1. YNi3Si3 (space group I4/mmm): rMS-RPBEl near-Fermi-level density of states (DOS, window half-width ≈ 0.4 eV) 0.360 states/eV per atom
2. Ti7Al (space group Fm-3m): DFT (LDA) near-Fermi-level density of states (DOS, window half-width ≈ 0.4 eV) 1.411 states/eV per atom
3. Au2 In2 Sn1 (space group P3̄m1): r2SCAN+SOC near-Fermi-level density of states (DOS, window half-width ≈ 0.4 eV) 0.407 states/eV per atom
4. Ti5As3 (space group P63/mcm), neutral As vacancy, 32-atom cell: HISS near-Fermi-level density of states (DOS, window half-width ≈ 0.4 eV) 0.510 states/eV per atom
5. Sb1 Sc1 Sr1 (space group I4/mmm): MS-PBEl near-Fermi-level density of states (DOS, window half-width ≈ 0.4 eV) 1.034 states/eV per atom
6. Hf3 P1 Te3 (space group P2₁/m), neutral Teᵢ center, 28-atom cell: DFT-HSE06 near-Fermi-level density of states (DOS, window half-width ≈ 0.4 eV) 0.279 states/eV per atom
7. C5 Ta6 (space group C2/m): DFT-PBEsol near-Fermi-level density of states (DOS, window half-width ≈ 0.4 eV) 0.314 states/eV per atom
8. Ca2Cu2PAs (space group P-6m2), neutral P vacancy, 24-atom cell: DFT-HSE06 (remark: doubtful) near-Fermi-level density of states (DOS, window half-width ≈ 0.4 eV) 0.198 states/eV per atom
9. MgLa2Ni4Ge3 (space group P-4m2), neutral Ge interstitial, 30-atom cell: DFT-HSE06 (remark: doubtful: a label or description may not fit the structure that was computed) near-Fermi-level density of states (DOS, window half-width ≈ 0.4 eV) 0.429 states/eV per atom
10. Nb2 S7 Te1 W2 (space group P3m1): MS0 near-Fermi-level density of states (DOS, window half-width ≈ 0.4 eV) 0.428 states/eV per atom
11. Ca2 Ir1 Pt3 Si4 (space group C222), Ti_Ca center, 1 in 6: DFT-PBEsol near-Fermi-level density of states (DOS, window half-width ≈ 0.4 eV) 0.400 states/eV per atom
12. Y4Rh3Pd (space group P4/mmm), neutral Pd-on-Rh antisite (site 2 of 3), 32-atom cell: DFT-PBEsol near-Fermi-level density of states (DOS, window half-width ≈ 0.4 eV) 0.527 states/eV per atom
13. C6 Ca1 (space group P6₃/mmc): DFT-HSE06 near-Fermi-level density of states (DOS, window half-width ≈ 0.4 eV) 0.180 states/eV per atom, G_Hill 103.9 GPa, Young's modulus E in the Hill approximation 256.6 GPa, elastic stiffness c11 761.8 GPa, elastic stiffness c12 95.50 GPa, elastic stiffness c13 42.20 GPa
14. Pt4 S1 Se5 Te2 (space group P1), neutral Se_Pt center (site 4 of 4), 24-atom cell: r2SCAN+rVV10 near-Fermi-level density of states (DOS, window half-width ≈ 0.4 eV) 0.260 states/eV per atom
15. In3 Ti5 (space group P6₃/mcm): MS0 near-Fermi-level density of states (DOS, window half-width ≈ 0.4 eV) 1.076 states/eV per atom
16. Cu3 Sn1 (space group P6₃/mmc), Be_Sn center, 1 in 6: DFT-HSE06 near-Fermi-level density of states (DOS, window half-width ≈ 0.4 eV) 0.231 states/eV per atom